Simulation summary

According to DFT-HSE06, triclinic KTiI$_{3}$ (No. 1) has a largest sphere-integrated Ti moment magnitude of 1.66 Bohr magnetons.
According to r2SCAN+U shifted to the HSE06 gap, rhombohedral CrTiV$_{2}$O$_{6}$ (No. 146) has a RI at 589 nm (polarization ⊥ c) of 3.00 and a n$_{c}$(589 nm) of 3.82.
According to r2SCAN+U, orthorhombic Ba$_{2}$YCu$_{2}$CoO$_{7}$ (No. 47) has a Ba 5p orbital occupancy per atom of 5.9, a barium 5p band centre (filled states only, valence band top at zero) of -11.06 eV, an Y 4d orbital occupancy per atom of 1.2, an yttrium 4d band centre (filled states only, valence band top at zero) of -3.28 eV, a Cu 3d orbital occupancy per atom of 9.2 and a copper 3d band centre (filled states only, valence band top at zero) of -3.79 eV.
According to r2SCAN+rVV10, hexagonal Cs$_{3}$OAt (No. 194) has an electron band mass of 0.32 mₑ.
At the r2SCAN+rVV10 level, tetragonal CdMoTeO$_{6}$ (No. 113) shows a G-modulus of 26.4 GPa, an E of 70.2 GPa, a Poisson's ratio of 0.33, a theoretical density of 5.76 g/cm^3, an inverse volume compressibility of 64.3 GPa and a universal elastic anisotropy (A$_{U}$) of 1.2. Experimentally, it has a density of 5.682 g/cm³ (tetragonal, X-ray density).
At the r2SCAN+rVV10 level, CsNdHgTe3 (Cmcm) shows an energy separation between the two highest valence bands of 0.09 eV.
According to r2SCAN+rVV10, monoclinic Tl$_{3}$ErSb$_{2}$S$_{6}$ (No. 12) (remark: 4f levels left out) has a calculated bandgap energy of 1.03 eV.
According to DFT-r2SCAN, La4Ni2In3 (P2/m) has a Ni–Ni nearest-neighbor distance of 2.42 Å, a nearest-neighbour bond length d(La–Ni) of 2.83 Å, a nearest-neighbour bond length d(Ni–In) of 2.84 Å and an In–In nearest-neighbor distance of 3.08 Å.